Computed values

Crystal & Space group & Case & Theory & Remark & Energy of formation [eV/atom] \\
\hline
WReS4 & Cm & sheet, 1 layer & PBE+D3(BJ) & - & -0.56 \\
Ba4Hf2Zr2S11O & I4/mmm & - & SevenNet-0 (machine-learned potential) & - & -1.95 \\
hexagonal TaV₂C₃ & P6̄2c & - & DFT-PBEsol & - & -0.13 \\
AgAu3 & P-3m1 & - & DFT-PBEsol & - & -0.02 \\
rhombohedral GeSb₂Se₂Te₂ & R3m & two-dimensional (2D) nanosheet, 1-layer-thick film & DFT-PBE & doubtful: it includes the strain energy of another functional's geometry & -0.16 \\
Y₄C₄I₃Br & - & two-dimensional (2D) nanosheet & DFT-r2SCAN & doubtful: it includes the strain energy of another functional's geometry & -1.22 \\
MnZnTe2 & R3m & - & PET-OMat-S (machine-learned potential) & not the ground state & -0.29 \\
tetragonal BaSrS₃ & I4₁md & - & PET-OMat-S+D3(BJ) (machine-learned potential) & - & -1.76 \\
monoclinic GaAl₃PSb₂As & Pm & - & DFT-PBEsol & - & -0.25 \\
monoclinic ordered Ge₀.₅Sn₀.₅O₂ & P2₁/c & - & DFT-PBE & - & -1.57 \\
orthorhombic AlInGaPSb₂ & C222₁ & - & r2SCAN+rVV10 & doubtful: it includes the strain energy of another functional's geometry & -0.27 \\
trigonal Hf₃MoW₂N₆ & P3 & - & DFT-PBEsol & doubtful: it includes the strain energy of another functional's geometry & -1.20 \\